| crystal | symmetry | system | method | result |
|---|---|---|---|---|
| monoclinic Cd₃AsBr₃ | Pm | - | DD-RSH-CAM | computed Eg (direct) 2.320 eV |
| NaGaO2 | R-3m | +2% biaxial strain in the (0001) plane | r2SCAN | lowest optical phonon frequency at Γ (imaginary shown as negative) 170.8 1/cm; mean electronic dielectric constant ε∞ 3.370; directionally averaged long-wavelength refractive index 1.836; extraordinary minus ordinary refractive index -0.200 |
| hexagonal YP₂ | P6/mmm | - | r2SCAN-L | cell volume per atom 18.7 Å^3/atom |
| orthorhombic MnCoRhSn | Pmmm | - | PBEsol | bulk modulus B 184 GPa |